When gold interstitial in amorphous hydrogenated silicon, 10 at.% hydrogen (0 charge state, average over supercells) is calculated with DD-PBE0 on r²SCAN geometries (remark: not checked against measurements; a learned potential made the glass; charge or spin leaves the guest in some cells; an electronic state is unsure; a saddle is unconfirmed; a lower path may be missing), the effective migration barrier over 10 Å, measured from the lowest site is 1.64 eV.
When V_Al-Si_Al in corundum (aluminum oxide) (defect charge -2, C3 point symmetry) is calculated with PBEsol at r²SCAN's lattice, the interatomic distance d_Si–O from the defect Si, averaged over 3 adjacent O atoms is 1.775 Å.
When interstitial C near the interface of SiO2 on the polar faces of 4H-SiC (0.6 Å into the amorphous SiO2 from interface 2, the C face, (000-1), of 4H-SiC against SiO2, bonded to 1 C + 2 O at charge +2, bonded to 1 C + 1 H + 1 O + 1 Si at charge -2) is calculated with HSE06 (remark: one site in one model; one charge is only metastable; includes a wider rearrangement of the stack; this method missed its lab check), the vertical transition level for charge +1 to 0 above the VBM of 4H-SiC is 0.78 eV, the E_relax after vertical transition (+1 → 0) is 0.80 eV and the ΔQ (+1/0) is 1.2 amu^½ Å.
We ran HISS + one-dimensional multiphonon theory with HSE06 coupling on C on O's site in β-Ga2O3 (C2/m) (on the O site with 3 Ga neighbours at a mean 1.91 Å, net spin 1 μB at charge +3 and 0 μB at charge +2, in a metastable form at charge +2) (remark: it has rearranged away from the named sites; one charge is never the lowest (negative U); near or past the s-wave limit, so it only shows fast capture; such values missed their lab check badly, and real capture can be far faster) and found that its direct multiphonon-emission cross section for conduction-band electron capture at 300 K, q = +3 is 8e-13 cm².
When Ni in place of one Ta atom 4.0 Å below the Al-terminated Al3Ta(110) surface is calculated with r²SCAN+rVV10 on rescaled rev-vdW-DF2 geometries (remark: the same calculation in rev-vdW-DF2 missed its lab check on pure metals), the substitution energy E_sub (Ni from FM bulk Ni, Ta to bulk Ta) is 1.18 eV.
We ran PBEsol ΔSCF on r²SCAN+rVV10 geometries on a surface Ru atom (bonded to O and 9 Ru, and to Cl of the adsorbate; 1.1 Å below the adsorbate-free surface's top heavy atom) beside intact adsorbed TiCl4 on O(2×2)/Ru(0001) surface with hcp-site O at 1/4 ML coverage (adsorbate coverage of 0.99 per nm²) (remark: its lab check passed, but had no case like this; partly dissociated, with a bond stretched by over 18%; at best metastable, as a reacted form is lower; a bond of the surface opens) and found that its binding energy of the Ru 3d5/2 photoemission line (zero at the Fermi level, calibrated using one measured line) is 280.05 eV and its ΔEB(Ru 3d5/2) relative to the substrate line is 0.06 eV.
When the etch step (*O)2SiF2 + HF(g) → (*O)SiF3 + *OH (HF breaking the Si-O back bond) on α-quartz SiO2(0001) with 9.7 F per nm² (1.44 nm² cell) is calculated with transition-state theory on HSE06-D3(BJ)//r²SCAN+rVV10 (remark: r2SCAN+rVV10 missed its lab check on barriers), the log10 of the elementary-step rate per free surface site in s⁻¹ from the gas at p = 1 Torr and T = 25 °C is -14.0, the log10 of the elementary-step rate per free surface site in s⁻¹ from the gas at p = 1 Torr and T = 250 °C is -6.9, the log10 of the elementary-step rate per free surface site in s⁻¹ from the gas at p = 1 Torr and T = 600 °C is -3.1, the log10(k/s⁻¹) for barrier crossing from the adsorbed state at 25 °C is -7.9 and the log10(k/s⁻¹) for barrier crossing from the adsorbed state at 250 °C is 0.5.
When V_Si-V_Ge in zinc blende SiGe (an ordered alloy, charge -2, spin 1, about Cs symmetry, nucleus: Si with 4 Ge at 2.40 to 2.44 Å, 4.33 Å from the atom with the most spin, mean of 4 alike) is calculated with PBEsol on HSE06 geometries (remark: not a gapped ground state in this method), the local spin population from Voronoi analysis is 0.053 electrons.
When the electron-induced loss of a singly charged oxygen cation from gas-phase SbOBr leaving neutral SbBr and 2 free electrons is calculated with r²SCAN-D4//ωB97X-D3(BJ) (remark: not checked against measurements), the thermodynamic threshold energy at 0 K is 18.16 eV.
We ran ωB97M(2) with measured sublimation enthalpies on the reaction Rh(acac)(cod)(g) + 53/4 O2(g) → Rh(s) + 13 CO2(g) + 7 H2(g) + 5/2 H2O(g) (acac: acetylacetonate, cod: 1,5-cyclooctadiene) (remark: the same calculation in ωB97M-V missed its lab check) and found that its change in enthalpy on reaction, ΔH, at 298 K is -55.19 eV.
When the B_i defect in elemental silver (Fm-3m) is calculated with RPBE + defect scattering theory, the Δρ0/c in the dilute limit is 6.43 μΩ cm per at.%.
When an In atom (bonded to 5 O at 2.07 to 2.38 Å) in amorphous phase of InGaZnO4 (270 K/ps quench) (quenched structure 1, no defects) is calculated with r²SCAN with semicore states (remark: such values missed their lab check, which had only other elements; a learned potential made the glass), the C_Q(¹¹⁵In) is 234 MHz.
When the etch step *IrBr2 + *Br → IrBr3(g) (the Ir is an adatom, and takes Br from the terrace) on Ir(111) with 1.0 Br/nm² on the terrace (in-plane supercell area: 1.02 nm2) is calculated with rev-vdW-DF2//r²SCAN+rVV10 (remark: not checked against measurements; a higher saddle may lie on the way), the barrier height is 0.20 eV.
When Mo(N(CH3)2)3(NH) adsorbed on Mo/N-terminated β-Mo2N(001) is calculated with r²SCAN+rVV10//rev-vdW-DF2 (remark: the same calculation in rev-vdW-DF2 missed its lab check), the E_f (vs. Mo(s), CH4(g), NH3(g), H2(g)) is 2.61 eV.
We ran RPBE//rev-vdW-DF2 on the reaction CH3CH* + O* → CH3C* + OH* on Mo(321) and found that its activation barrier from reactants adsorbed at infinite separation is 1.08 eV.
We ran PBEsol on the band of the symmetric N-H stretch of NH2 bonded to Si (one mode per cell) at the reacting site after the step N-H* + SiMe3(NMe2) → N-SiMe3* + HNMe2 on Si(100)-(2×1), with one NH2 and one H on each dimer, and every NH2 on the same side of the row (1.2 nm² cell) (remark: not checked against measurements; the product may have lower forms; rough, from few k-points) and found that its IIR per cell (in-plane, x + y) is 22 km/mol.